| formula | symmetry | functional | result |
|---|---|---|---|
| cesium rubidium potassium hydride (Cs₃RbK₂H₆) | C2/m, no. 12 | r2SCAN+rVV10 | K–H nearest-neighbor distance 2.86 Å; Rb–H nearest-neighbor distance 2.94 Å; Cs–H nearest-neighbor distance 3.06 Å |
| tetragonal Rh$_{5}$AuIn$_{4}$ | P4/mmm | r2SCAN meta-GGA | Rh–In nearest-neighbor distance 2.70 Å; Rh–Au nearest-neighbor distance 2.79 Å |
| orthorhombic Ba$_{4}$Pt$_{3}$Ga | Pmm2 | r2SCAN meta-GGA | Pt–Ga nearest-neighbor distance 2.55 Å; shortest Pt–Pt bond length 2.93 Å; Ba–Pt nearest-neighbor distance 3.23 Å |
| cubic YScAgAu | F$\bar{4}$3m | r2SCAN meta-GGA | Sc–Ag nearest-neighbor distance 3.04 Å; Y–Ag nearest-neighbor distance 3.04 Å; Y–Au nearest-neighbor distance 3.04 Å |
| monoclinic La$_{5}$Ag$_{2}$Au$_{5}$ | C2/m | r2SCAN meta-GGA | Ag–Au nearest-neighbor distance 2.74 Å; shortest Au–Au bond length 2.96 Å; La–Au nearest-neighbor distance 3.10 Å; La–Ag nearest-neighbor distance 3.16 Å |
| monoclinic ZnV$_{2}$Cl$_{6}$ | C2/m | r2SCAN+U+rVV10 | Zn–Cl nearest-neighbor distance 2.46 Å; V–Cl nearest-neighbor distance 2.49 Å |
| orthorhombic Mn$_{2}$CoB$_{2}$ | Cmmm | r2SCAN meta-GGA | shortest B–B bond length 1.76 Å; Co–B nearest-neighbor distance 2.16 Å; Mn–B nearest-neighbor distance 2.20 Å |
| C10H30N4NiO6 | P-1 | r2SCAN+rVV10 | H–O nearest-neighbor distance 0.98 Å; N–H nearest-neighbor distance 1.02 Å; H–C nearest-neighbor distance 1.09 Å; C–O nearest-neighbor distance 1.26 Å; Ni–O nearest-neighbor distance 2.09 Å |